Calculations on Ge on Ni's site in amorphous Ni50Zr50 (mean over sites) with RPBE on r2SCAN geometries (remark: not checked against measurements; a learned potential made the glass; only 2 sites gave a value; sites were chosen for an easy hop of the host's atom) yield an energy gained on bringing a Ni vacancy from far away to a neighbouring site of 0.12 eV and an energy barrier for hopping into an adjacent Ni vacancy of 0.59 eV.
Calculations on substitutional Y on the Ni site in amorphous Ni50Zr50 (mean over sites) with RPBE on r2SCAN geometries (remark: not checked against measurements; a learned potential made the glass; only 1 site gave a value; sites were chosen for an easy hop of the host's atom) yield an energy gained on bringing a Ni vacancy from far away to a neighbouring site of 0.12 eV and an energy barrier for hopping into an adjacent Ni vacancy of 0.14 eV.